First-principles data

Mo₂O₂Br₇Cl (space group P1, triclinic) was studied in HSE06+D3(BJ), where its formation energy equals -0.99 eV/atom. Within PET-OMat-S (machine-learned potential), SnHf₂N (space group R3m, rhombohedral) is found to have a formation energy of -1.05 eV/atom.